First-principles data

## trigonal AlB$_{3}$P$_{2}$As$_{2}$ in P3m1, -2% equibiaxial strain in (0001)
WC+SOC results
density of states within about 0.2 eV of the Fermi level: 0.221 states/eV per atom

## trigonal Ga$_{2}$Al$_{2}$AsBi$_{3}$ in P3m1, same cell size and shape as Ga$_{2}$Al$_{2}$AsSb$_{3}$
GGA-PBEsol results
density of states within about 0.2 eV of the Fermi level: 0.077 states/eV per atom

## cubic nickel germanide (NiGe) in P2$_{1}$3
HSE results
density of states within about 0.2 eV of the Fermi level: 0.244 states/eV per atom

## ReCrB2 in Amm2
AM05 results
density of states within about 0.2 eV of the Fermi level: 0.610 states/eV per atom
mean Fermi velocity: 4.272 10⁵ m/s

## trigonal NiNbTe in P3m1
r²SCAN+SOC results
density of states within about 0.2 eV of the Fermi level: 0.809 states/eV per atom

## cubic LiMoOsGa in F$\bar{4}$3m, same cell size and shape as LiMoOsAl
LDA results
density of states within about 0.2 eV of the Fermi level: 0.137 states/eV per atom

## Ir2NiAu2 in R-3m, on the lattice of Ir2Cu2Ni
GGA-PBEsol results
density of states within about 0.2 eV of the Fermi level: 0.820 states/eV per atom

## TaRuIrAl in Pmmm
HSE results
density of states within about 0.2 eV of the Fermi level: 0.344 states/eV per atom
mean Fermi velocity: 6.086 10⁵ m/s

## Hf2Pd2LiAg in Amm2
r²SCAN results
density of states within about 0.2 eV of the Fermi level: 0.337 states/eV per atom

## cubic MgCu$_{4}$In in F$\bar{4}$3m
r²SCAN results
density of states within about 0.2 eV of the Fermi level: 0.432 states/eV per atom

## hexagonal SrAuSb in P$\bar{6}$m2
optB88-vdW results
density of states within about 0.2 eV of the Fermi level: 0.068 states/eV per atom

## orthorhombic Nb$_{4}$Pt in Fmmm, same cell size and shape as Nb$_{4}$Ni
r²SCAN results
density of states within about 0.2 eV of the Fermi level: 0.950 states/eV per atom

## trigonal TiZnB in P$\bar{3}$m1
HISS results
density of states within about 0.2 eV of the Fermi level: 0.241 states/eV per atom

## tetragonal AuCu$_{3}$Zn$_{4}$ in P4/mmm
AM05 results
density of states within about 0.2 eV of the Fermi level: 0.252 states/eV per atom

## trigonal PdAuPtSn$_{2}$ in P3m1, same cell size and shape as PdAuNiSn$_{2}$
MS1 results
density of states within about 0.2 eV of the Fermi level: 0.353 states/eV per atom

## trigonal In$_{2}$AlNAs$_{2}$ in P3m1
r²SCAN results
density of states within about 0.2 eV of the Fermi level: 0.083 states/eV per atom

## AuPd in I41/amd, on the lattice of PtPd
WC results
density of states within about 0.2 eV of the Fermi level: 0.688 states/eV per atom

## rhombohedral HgSnS$_{2}$ in R$\bar{3}$m
r²SCAN+rVV10+SOC results
density of states within about 0.2 eV of the Fermi level: 0.167 states/eV per atom

## orthorhombic molybdenum diphosphide (MoP$_{2}$) in Cmc2$_{1}$
SOGGA11 results
density of states within about 0.2 eV of the Fermi level: 0.171 states/eV per atom

## tetragonal Y$_{3}$PdAg$_{2}$ in P4/mmm, at a pressure of 1.5 GPa
r²SCAN+SOC results
density of states within about 0.2 eV of the Fermi level: 0.665 states/eV per atom

## Lu₂ZrInO in P4/mmm
HSE results
density of states within about 0.2 eV of the Fermi level: 0.521 states/eV per atom

## cubic TiAg$_{3}$Te$_{4}$ in P$\bar{4}$3m
GGA-PBEsol results
density of states within about 0.2 eV of the Fermi level: 0.909 states/eV per atom
shear modulus (Hill average): 3.53 GPa
Young's modulus (Hill average): 9.85 GPa
elastic constant C11: 28.15 GPa
elastic constant C12: 9.34 GPa
elastic constant C44: 1.57 GPa

## tetragonal Hf$_{2}$NbAu in P4/mmm
r²SCAN+SOC results
density of states within about 0.2 eV of the Fermi level: 0.904 states/eV per atom
mean Fermi velocity: 4.300 10⁵ m/s

## BaFe2SbAs in I4mm
PBEsol+SOC results
density of states within about 0.2 eV of the Fermi level: 0.775 states/eV per atom

## A15 V$_{3}$Al
vdW-DF-C09 results
density of states within about 0.2 eV of the Fermi level: 1.904 states/eV per atom
largest spin moment on one atom: 0.001 μB

## rhombohedral Mn$_{3}$Ag$_{3}$O$_{4}$ in R$\bar{3}$m
GGA-PBEsol results
remark: not the ground state
density of states within about 0.2 eV of the Fermi level: 0.362 states/eV per atom
spin polarisation near the Fermi level: -72.12 %
elastic constant C11: 45.37 GPa
elastic constant C12: 43.79 GPa
elastic constant C13: 27.55 GPa
elastic constant C33: 62.99 GPa

## NbHfC in P3m1
LDA results
density of states within about 0.2 eV of the Fermi level: 0.921 states/eV per atom
mean Fermi velocity: 2.974 10⁵ m/s

## cubic LuCu$_{4}$In in F$\bar{4}$3m
rev-vdW-DF2 results
density of states within about 0.2 eV of the Fermi level: 0.120 states/eV per atom

## TaRuPtPd in Pmmm
SCAN results
density of states within about 0.2 eV of the Fermi level: 0.631 states/eV per atom
mean Fermi velocity: 3.565 10⁵ m/s

## tetragonal AlHf$_{4}$N$_{4}$ in I4/m, at a pressure of 8 GPa
GGA-PBEsol results
density of states within about 0.2 eV of the Fermi level: 0.392 states/eV per atom

## hexagonal Y$_{3}$PtAl$_{3}$Sn$_{2}$ in P$\bar{6}$2m, same cell size and shape as Y$_{3}$CoAl$_{3}$Sn$_{2}$
MS-B86bl results
density of states within about 0.2 eV of the Fermi level: 0.480 states/eV per atom

## Zr2TiNiSi4 in Pm
LDA results
density of states within about 0.2 eV of the Fermi level: 0.488 states/eV per atom